First-principles data

According to LDA, Ca<sub>2</sub>SSe (R-3m) (-1.5% strain applied along the [0001] axis) has a V/N of 22.7 A^3/atom.
At the HSE12 level, SbInO<sub>3</sub> (Pnma) shows a harmonic mean of the directional hole effective masses of 2.204 m_0.
According to WC, Zr<sub>2</sub>HfN<sub>2</sub> (Immm) has a density of electronic states g(E) within roughly 0.2 eV on either side of the Fermi level of 0.474 states/eV per atom.
At the HSE06 level, Li<sub>4</sub>Ge<sub>4</sub>AsP<sub>3</sub> (R3m) (remark: doubtful: the cell and its end members may not have kept one structure) shows a mixing enthalpy with respect to R3m LiGeP and R3m LiGeAs of 3.118 meV/atom.
At the PBEsol level, SnGeSi<sub>4</sub> (Cm) shows a calculated electronic band gap of 0.23 eV.
According to HLE17, KNaSeS (P3m1) has a harmonic mean of the directional hole effective masses of 1.656 m_0.
According to PET-OMAD-S (machine-learned potential), Hg<sub>2</sub>SnMgS<sub>4</sub> (I-42m) has a formation energy of -0.46 eV per atom.
At the PET-OMat-S (machine-learned potential) level, AgEuSeF (P4/nmm) (+1% strain applied along the [110] axis) shows a lowest zone-centre optic mode frequency (negative when imaginary) of 36.02 1/cm.